According to r2SCAN+rVV10, La$_2$MnSnSe$_5$ in Cmc2$_1$ has a Mn–Se nearest-neighbor distance of 2.47 Å, a Sn–Se nearest-neighbor distance of 2.73 Å and a La–Se nearest-neighbor distance of 3.07 Å.
At the HSE06 level, Cs$_2$PrSmSe$_4$ in P2/m (remark: 4f levels left out) shows a calculated smallest direct gap of 2.55 eV.
According to r2SCAN+rVV10, Ca$_3$Sn$_2$S$_7$ in P6$_3$ has an atomic volume of 26 Å3/atom.
According to r2SCAN+rVV10, BiAuF$_8$ in P2$_1$/m has an energy separation ΔE to the next valence band of 0.16 eV.
At the r²SCAN level, ScPtSi$_3$ in P2/m shows an elastic constant C$_{46}$ of 8.6 GPa.
At the r²SCAN level, Ga2Au2ZrCa in P-6m2 shows an average Bader volume of Ca of 14.2 Å^3, an average Bader volume of Zr of 14.5 Å^3, an average Bader volume of Au of 27.5 Å^3 and an average Bader volume of Ga of 18.9 Å^3.
At the r²SCAN level, Cu3O2(BO3) in P21/c shows an atomic volume of 10 Å3/atom.
At the HSE06 level, TlHgAlF$_6$ in Imma shows a calculated band gap of 4.3 eV.
At the r²SCAN level, La$_{11}$Cu$_4$Si$_6$ in C2/m shows an atomic volume of 27 Å3/atom.
According to r2SCAN+rVV10, In$_3$Bi in I4/mmm has an imaginary part of the interband dielectric function at 0.5 eV of 98, an imaginary part of the interband dielectric function at 0.75 eV of 67, an imaginary part of the interband dielectric function at 1 eV of 62, an imaginary part of the interband dielectric function at 1.25 eV of 53, an imaginary part of the interband dielectric function at 1.5 eV of 44 and an imaginary part of the interband dielectric function at 2 eV of 23.
At the r2SCAN+U level, Zn2NiPaO6 in C2/c shows an average Bader volume of Zn of 10.5 Å^3, an average Bader volume of Ni of 8.0 Å^3, an average Bader volume of Pa of 15.7 Å^3 and an average Bader volume of O of 12.9 Å^3.
According to r2SCAN+rVV10 shifted to the HSE06 gap, Ba$_2$CaGaTe$_5$ in Cmc2$_1$ has a refractive index n along [100] at λ = 589 nm of 2.66, a refractive index n$_b$ at 589 nm of 1.93 and a real part of the refractive index for E ∥ c at 589 nm of 2.48.